Calculated properties

At the r²SCAN level, the barium lanthanum manganese nitride BaLa2Mn3N6 (No. 5) (remark: the crystal is unstable) shows an energy cost of N2 loss of 0.85 eV per molecule.
According to r²SCAN, the actinium manganese nitride AcMnN2 (No. 1) has an energy cost of N2 loss of 3.20 eV per molecule and a relative mass loss Δm/m_0 for the first N2 release step of 4.5 %.